DFT results

RPBE + a Boltzmann size-effect model predicts that D022 Al$_{3}$Ta in I4/mmm, tetragonal (averaged over orientations, single crystal with fully diffuse surfaces, D022 structure) (remark: not checked against measurements; its bulk resistivity comes from a calculation that missed its lab check) has a thin-film resistivity at 295 K (5 nm thick) of 80.9 μΩ cm, a thin-film resistivity at 295 K (10 nm thick) of 56.3 μΩ cm, a thin-film resistivity at 295 K (20 nm thick) of 42.2 μΩ cm and a thin-film resistivity at 295 K (50 nm thick) of 32.7 μΩ cm.
r2SCAN + a Boltzmann size-effect model predicts that Pd1 Sc1 in Pm$\bar{3}$m, cubic ((111) top surface, current in that plane and perpendicular to [10-1], single crystal with fully diffuse surfaces) (remark: not checked against measurements; its bulk resistivity comes from a calculation that missed its lab check) has a thin-film resistivity at 295 K (5 nm thick) of 19.9 μΩ cm, a thin-film resistivity at 295 K (10 nm thick) of 14.9 μΩ cm and a thin-film resistivity at 295 K (20 nm thick) of 12.4 μΩ cm.